In2Sb4Se6Te3, 2D sheet / PBE+D3(BJ) / E_vac − E_CBM 5.09 eV
MgZnO2 in P-6m2, (11-20) surface, 7.0 Å film / HSE06@PBE / E_vac − E_CBM 3.36 eV
zinc blende mercury(II) selenide, (110)-oriented surface, 6.6 Å film / PBE+D3(BJ) / E_vac − E_CBM 4.68 eV
zinc blende gallium mononitride in F-43m, No. 216, (110)-oriented surface, 6.4 Å film / HSE06@PBE / E_vac − E_CBM 4.03 eV [measured: GaN (P63mc): electron affinity = 4.1 eV]
alpha-molybdenum(III) chloride in C2/m, No. 12, 2D sheet, 2 layers / HSE06@PBE / E_vac − E_CBM 4.27 eV
ZrSiN2F2, (010) film, about 7 Å thick (on the ordered crystal's own axes), with H for the outermost F / PW91 / E_vac − E_CBM 3.11 eV
BAs in P63/mmc, sheet, 2 layers / LDA / E_vac − E_CBM 4.96 eV
TiSiO4 in Pmn21, (100) surface, 4.2 Å film / PBE / E_vac − E_CBM 6.15 eV